DFT results

According to r2SCAN meta-GGA, ZrNbSiGe [Pmmm] (biaxially strained by +0.5% in the (100) plane) has a maximum first-shell bond length around silicon of 2.684 Å and an out-of-plane strain normal to (100) of -0.403 %. According to r2SCAN meta-GGA, La₄ZnCd₂HgSi₄ [C2] (at 6 GPa) has a maximum first-shell bond length around silicon of 2.532 Å and a volumetric strain of -6.540 %. At the r2SCAN meta-GGA level, Pd₂NiSi₄ [C2/m] (+1.6% uniaxial strain parallel to [100]) shows a maximum first-shell bond length around silicon of 2.529 Å and a mean ε_trans of -0.613 %. According to HSE06 hybrid DFT, MgGaSiN₃ [Cc] (biaxially strained by +2% in the (001) plane) has a maximum first-shell bond length around silicon of 1.775 Å and an out-of-plane strain normal to (001) of -1.238 %. According to HSE06 hybrid DFT, FeSi2 [Cmce] (-1.5% biaxial strain in the (100) plane) has a maximum first-shell bond length around silicon of 2.544 Å and an out-of-plane strain normal to (100) of 0.772 %. At the r2SCAN meta-GGA level, Si5C2Sn3 [Cm] (-1% uniaxial strain along [010]) shows a maximum first-shell bond length around silicon of 2.751 Å and a mean ε_trans of 0.240 %. According to r2SCAN meta-GGA, ordered NiGe₀.₅Si₀.₅ [P2₁/m] (biaxially strained by +2% in the (001) plane) has a maximum first-shell bond length around silicon of 2.434 Å and an out-of-plane strain normal to (001) of -1.893 %. According to r2SCAN meta-GGA, Pt₆GeSi₂ [Fmmm] has a maximum first-shell bond length around silicon of 2.486 Å. At the r2SCAN meta-GGA level, Ca₃SiO [Imma] (biaxially strained by -1.5% in the (010) plane) shows a maximum first-shell bond length around silicon of 3.499 Å and an out-of-plane strain normal to (010) of 0.649 %. At the r2SCAN meta-GGA level, ordered Sn₂.₅Si₀.₅C₂ [Cm] (at 8 GPa) shows a maximum first-shell bond length around silicon of 3.422 Å and a volumetric strain of -7.835 %. At the r2SCAN meta-GGA level, Y₄Au₄SiGe₃ [Cm] (biaxially strained by -2.4% in the (010) plane) shows a maximum first-shell bond length around silicon of 2.552 Å and an out-of-plane strain normal to (010) of 2.163 %. According to r2SCAN meta-GGA, H-type La₂Si₂O₇ [P1̄] (-0.75% uniaxial strain parallel to [010]) has a maximum first-shell bond length around silicon of 1.668 Å and a mean ε_trans of 0.110 %. At the r2SCAN+rVV10 level, Sn₃Si₅C₆Ge₂ [P3m1] ((0001) biaxial strain, ε∥ = +1.6%, ε⊥ = 0) (remark: doubtful: a label or description may not fit the structure that was computed) shows a maximum first-shell bond length around silicon of 2.026 Å. At the r2SCAN meta-GGA level, V₅Si [Cmmm] shows a maximum first-shell bond length around silicon of 3.125 Å. According to r2SCAN meta-GGA, Zr₂TiPt₄Si₄ [Immm] has a maximum first-shell bond length around silicon of 2.994 Å. According to GGA-PBEsol, orthorhombic tridymite (SiO₂) [C222₁] (-2% uniaxial strain parallel to [100]) has a maximum first-shell bond length around silicon of 1.622 Å and a mean ε_trans of -0.403 %. According to GGA-PBEsol, CuAg₃Si₂Se₆ [P1] (at 4 GPa) has a maximum first-shell bond length around silicon of 2.394 Å and a volumetric strain of -9.392 %. According to r2SCAN meta-GGA, Ti₃Si₅Ge [C2] (-2.25% uniaxial strain parallel to [100]) has a maximum first-shell bond length around silicon of 2.817 Å and a mean ε_trans of 0.288 %. At the r2SCAN meta-GGA level, Hf₃Co₂Ni₂Si₅ [Pmm2] shows a maximum first-shell bond length around silicon of 3.112 Å. According to r2SCAN meta-GGA, Sc₅SiSeS₃ [Cm] (biaxially strained by -1.2% in the (010) plane) has a maximum first-shell bond length around silicon of 2.669 Å and an out-of-plane strain normal to (010) of 0.364 %. According to r2SCAN meta-GGA, CoNiSi₂ [Pmc2₁] (biaxially strained by +1% in the (001) plane) has a maximum first-shell bond length around silicon of 2.596 Å and an out-of-plane strain normal to (001) of -0.812 %. At the HSE06+D3 level, SiSe2 [Ibam] (+1.5% uniaxial strain along [100]) shows a maximum first-shell bond length around silicon of 2.275 Å. According to r2SCAN meta-GGA, PbSiGe2 [Amm2] (-1.6% uniaxial strain along [100]) has a maximum first-shell bond length around silicon of 2.694 Å and a mean ε_trans of 0.342 %. At the r2SCAN meta-GGA level, ScRhCoSi2 [C2] (-0.5% uniaxial strain along [100]) shows a maximum first-shell bond length around silicon of 2.376 Å and a mean ε_trans of 0.110 %.